According to r2SCAN meta-GGA, the (0001) surface plane of rhombohedral AlCo2Fe2 (No. 166) (film 12.3 angstroms in thickness) has a work function of 4.13 eV.